DFT results

Crystal & Symmetry & Case & Theory & Remark & Result \\
\hline
monoclinic VMo$_{2}$NbS$_{8}$ & Cm & neutral sulfur-on-molybdenum antisite (S$_\text{Mo}$) (site 1 of 2), 24-atom supercell & r2SCAN+rVV10 & - & DOS near E$_{F}$ (about ±0.4 eV) 0.414 states/eV per atom \\
RuB2 & Pmmn & Ga substituting for Ru, 1 in 8 & HSE06 & - & DOS near E$_{F}$ (about ±0.4 eV) 0.166 states/eV per atom \\
tetragonal ZnAl & P4/nmm & neutral zinc vacancy defect (Vac$_\text{Zn}$), 32-atom supercell & LDA & doubtful & DOS near E$_{F}$ (about ±0.4 eV) 0.361 states/eV per atom \\
Cr6MnFe & P4/mmm & - & PBEsol & doubtful & DOS near E$_{F}$ (about ±0.4 eV) 1.161 states/eV per atom; spin polarization ratio near the Fermi energy 27.14 %; max. atomic spin moment m$_{s}$ 1.291 μB \\
trigonal Nb$_{2}$C (niobium hemicarbide) & P$\bar{3}$m1 & magnesium-for-niobium substitution (Mg$_\text{Nb}$), 1-in-18 replacement & r2SCAN & - & DOS near E$_{F}$ (about ±0.4 eV) 0.430 states/eV per atom \\
trigonal Ba$_{2}$Zn$_{6}$Sn$_{3}$ & P31m & lanthanum-for-barium substitution (La$_\text{Ba}$), 1-in-6 replacement & r2SCAN+SOC & - & DOS near E$_{F}$ (about ±0.4 eV) 0.232 states/eV per atom \\
Ba4GeP & P4/mmm & As substituting for P, 1 in 4 & MS0 & - & DOS near E$_{F}$ (about ±0.4 eV) 0.518 states/eV per atom \\
trigonal Li$_{2}$CuAs & P$\bar{3}$m1 & zinc-for-lithium substitution (Zn$_\text{Li}$), 1-in-36 replacement & r2SCAN & - & DOS near E$_{F}$ (about ±0.4 eV) 0.071 states/eV per atom \\
tetragonal CaMgSb & I4/mmm & scandium-for-calcium substitution (Sc$_\text{Ca}$), 1-in-18 replacement & r2SCAN+SOC & - & DOS near E$_{F}$ (about ±0.4 eV) 0.201 states/eV per atom \\
tetragonal Y$_{6}$In$_{3}$O$_{2}$ & I4/mmm & - & r2SCAN & - & DOS near E$_{F}$ (about ±0.4 eV) 0.474 states/eV per atom \\
Ba6NO3F2 & C2/m & Cs substituting for Ba (site 2 of 2), 1 in 18 & r2SCAN+SOC & - & DOS near E$_{F}$ (about ±0.4 eV) 0.162 states/eV per atom \\
Nb2WSi3Ge3 & C2 & - & AM05 & - & DOS near E$_{F}$ (about ±0.4 eV) 0.327 states/eV per atom \\